Computed values

r2SCAN-D4//ωB97X-D3(BJ) run on gaseous BH2(NH3), name: amminedihydridoboron (remark: not checked against measurements) finished: vertical ionization energy = 6.35 eV, adiabatic ionization energy (AIE) = 5.86 eV, adiabatic EA (anion relaxes to weakly associated fragments) = 1.38 eV, anion vertical detachment energy (anion consists of loosely bound fragments) = 1.44 eV
ωB97M-V//ωB97X-D3(BJ) run on gaseous MoCp(allyl), name: (allyl)(cyclopentadienyl)molybdenum (remark: not checked against measurements; a ground state's spin is unsure) finished: vertical ionization energy = 6.55 eV, adiabatic ionization energy (AIE) = 6.04 eV, VEA = 0.43 eV, EA (adiabatic) = 0.68 eV, vertical photodetachment energy of the anion = 0.80 eV
r2SCAN-D4//ωB97X-D3(BJ) run on gaseous Bi(OtBu)3, name: tris(tert-butoxo)bismuth (remark: not checked against measurements) finished: vertical ionization energy = 8.02 eV, adiabatic ionization energy (AIE) = 7.98 eV, EA (adiabatic) = 0.90 eV, vertical photodetachment energy of the anion = 2.18 eV
B2GP-PLYP-D3(BJ)//ωB97X-D3(BJ) run on gaseous GaCl2(OMe), name: dichloro(methoxo)gallium (remark: not checked against measurements) finished: vertical ionization energy = 10.92 eV, adiabatic ionization energy (AIE) = 10.14 eV, VEA = 0.11 eV, EA (adiabatic) = 1.47 eV, vertical photodetachment energy of the anion = 3.05 eV
CCSD(T)//ωB97X-D3(BJ) run on gaseous NbO(OH)3, name: trihydroxooxoniobium (remark: not checked against measurements) finished: vertical ionization energy = 11.78 eV, adiabatic ionization energy (AIE) = 10.58 eV, EA (adiabatic) = 0.18 eV, vertical photodetachment energy of the anion = 1.28 eV
PBE0-D3(BJ)//ωB97X-D3(BJ) run on gaseous AgCl(PMe3), name: chloro(trimethylphosphine)silver (remark: not checked against measurements) finished: vertical ionization energy = 8.86 eV, adiabatic ionization energy (AIE) = 8.49 eV
B2GP-PLYP-D3(BJ)//ωB97X-D3(BJ) run on gaseous AlH2(NMe2), name: (dimethylamido)dihydridoaluminium finished: vertical ionization energy = 8.54 eV
ωB97M-V//ωB97X-D3(BJ) run on gaseous Ir(NH2), name: amidoiridium (remark: not checked against measurements; not a one-electron transition, so may not be a spectrum's first strong band) finished: vertical ionization energy = 8.03 eV
PBE0-D3(BJ)//ωB97X-D3(BJ) run on gaseous Rh(CO)(N2), name: carbonyl(dinitrogen)rhodium (remark: not checked against measurements) finished: vertical ionization energy = 7.72 eV, adiabatic ionization energy (AIE) = 7.66 eV, VEA = 1.31 eV, EA (adiabatic) = 1.60 eV, vertical photodetachment energy of the anion = 1.82 eV
CCSD(T)//ωB97X-D3(BJ) run on gaseous Bi(OH)2, name: dihydroxobismuth (remark: not checked against measurements) finished: vertical ionization energy = 7.80 eV, adiabatic ionization energy (AIE) = 7.46 eV, VEA = 1.06 eV, EA (adiabatic) = 1.37 eV, vertical photodetachment energy of the anion = 1.49 eV
B2GP-PLYP-D3(BJ)//ωB97X-D3(BJ) run on gaseous SiCl2(OH), name: dichloro(hydroxo)silicon (remark: not checked against measurements) finished: vertical ionization energy = 8.86 eV, adiabatic ionization energy (AIE) = 7.48 eV, VEA = 1.38 eV, EA (adiabatic) = 2.49 eV, vertical photodetachment energy of the anion = 3.52 eV
ωB97M-V//ωB97X-D3(BJ) run on gaseous Au(PH3), name: (phosphine)gold (remark: not checked against measurements) finished: vertical ionization energy = 6.52 eV, adiabatic ionization energy (AIE) = 6.43 eV, VEA = 0.58 eV, EA (adiabatic) = 1.34 eV